Simulation summary

Within LAK + Boltzmann transport, annealed O adlayer on CsCl-type RhAl(110), randomly deposited, areal density 8.0 atoms/nm² (arithmetic mean, n = 2 samples, simulation cell 100 Å² in area) (remark: the same calculation in r2SCAN missed its lab check on pure metals; a wider cell would probably scatter more) is found to have a surface diffuseness 1 − p (0 = fully specular) of 0.507, a Δρ·d per surface, thick-film limit, averaged over current directions of 14.84 μΩ cm nm, a dρ/d(1/t) per surface in the thick-film limit, J ∥ [001] of 18.24 μΩ cm nm and a dρ/d(1/t) per surface in the thick-film limit, J ∥ [1-10] of 11.55 μΩ cm nm. Within PBEsol + SOC + Boltzmann transport, fcc Ir(100) with 4.2 × 10¹⁴ O atoms/cm², randomly deposited and annealed (arithmetic mean, n = 2 samples, simulation cell 118 Å² in area) (remark: the same calculation in r2SCAN missed its lab check) is found to have a surface diffuseness 1 − p (0 = fully specular) of 0.699 and a thickness-normalized surface resistivity contribution, Δρ·t per surface, thick film of 5.37 μΩ cm nm. Within LAK + Boltzmann transport, the Si-terminated (111) surface of fluorite CoSi₂ after random deposition of 6.8 N atoms/nm² and annealing (avg. of 2 samples in a 147 Å² surface cell, top layer to next (Co) layer 0.77 Å as cut) (remark: the same calculation in r2SCAN missed its lab check on pure metals; some of the deposited atoms didn't stay) is found to have a surface diffuseness 1 − p (0 = fully specular) of 0.693 and a thickness-normalized surface resistivity contribution, Δρ·t per surface, thick film of 13.21 μΩ cm nm. Within LAK + Boltzmann transport, pristine Al-terminated (001) surface of C2/m CuAl (cut with its top layer 0.22 Å above the next (Al) layer, termination variant 1, 146 Å² surface cell, cell with β = 125°) (remark: the same calculation in r2SCAN missed its lab check on pure metals; the bare face reconstructs in this cell) is found to have a surface diffuseness 1 − p (0 = fully specular) of 0.572, a Δρ·d per surface, thick-film limit, averaged over current directions of 13.44 μΩ cm nm, a dρ/d(1/t) per surface in the thick-film limit, J ∥ [010] of 9.31 μΩ cm nm, a dρ/d(1/t) per surface in the thick-film limit, J ∥ [100] of 17.55 μΩ cm nm, a diffuse fraction (1 − p) for the unrelaxed atomic positions, 0 for mirror-like reflection of 0.440 and a resistivity size-effect coefficient per surface, Δρ × t, thick-film limit, diffuse limit (p = 0) of 23.50 μΩ cm nm. Within LAK + Boltzmann transport, annealed O adlayer on CsCl-type RuAl(110), randomly deposited, areal density 15.9 atoms/nm² (arithmetic mean, n = 2 samples, simulation cell 101 Å² in area) (remark: the same calculation in r2SCAN missed its lab check on pure metals) is found to have a surface diffuseness 1 − p (0 = fully specular) of 0.676, a Δρ·d per surface, thick-film limit, averaged over current directions of 7.40 μΩ cm nm, a dρ/d(1/t) per surface in the thick-film limit, J ∥ [001] of 3.48 μΩ cm nm and a dρ/d(1/t) per surface in the thick-film limit, J ∥ [1-10] of 11.33 μΩ cm nm. Within LAK + Boltzmann transport, face-centered cubic Rh(111) coated with a thin melt-quenched Si₃N₄ film (48×10¹⁸ atoms/m² layer, arithmetic mean of 2 samples, lateral supercell area 100 Å²) (remark: the same calculation in r2SCAN missed its lab check; a learned potential made the layer) is found to have a surface diffuseness 1 − p (0 = fully specular) of 0.872 and a thickness-normalized surface resistivity contribution, Δρ·t per surface, thick film of 4.51 μΩ cm nm. fcc Cu(111) with 7.9 × 10¹⁴ O atoms/cm², randomly deposited and annealed (arithmetic mean, n = 2 samples, simulation cell 89 Å² in area) was studied in PBEsol + Boltzmann transport (remark: the same calculation in r2SCAN missed its lab check), where its surface diffuseness 1 − p (0 = fully specular) equals 0.739 and its thickness-normalized surface resistivity contribution, Δρ·t per surface, thick film equals 8.54 μΩ cm nm. Within PBEsol + Boltzmann transport, Si-terminated R-3m CaSi2(10-11) with a flat, clean surface (cut with its top layer 1.02 Å above the next (Si) layer, primitive surface cell) (remark: the same calculation in r2SCAN missed its lab check on pure metals) is found to have a surface diffuseness 1 − p (0 = fully specular) of 0.405, a Δρ·d per surface, thick-film limit, averaged over current directions of 32.38 μΩ cm nm, a dρ/d(1/t) per surface in the thick-film limit, J ∥ [1-210] of 34.09 μΩ cm nm, a dρ/d(1/t) per surface in the thick-film limit, J ∥ [10-1-2] of 30.78 μΩ cm nm, a diffuse fraction (1 − p) for the unrelaxed atomic positions, 0 for mirror-like reflection of 0.292 and a resistivity size-effect coefficient per surface, Δρ × t, thick-film limit, diffuse limit (p = 0) of 79.94 μΩ cm nm.